DFT results

- ordered Pb<sub>2</sub>Zn<sub>0.5</sub>Cd<sub>0.5</sub>SnTe<sub>4</sub> [I4/mmm]: rMS-RPBEl (remark: doubtful: it includes the strain energy of another functional's geometry) enthalpy of mixing ΔH<sub>mix</sub> from the P4/mmm end members Pb<sub>2</sub>CdSnTe<sub>4</sub> and Pb<sub>2</sub>ZnSnTe<sub>4</sub> -1.508 meV atom⁻¹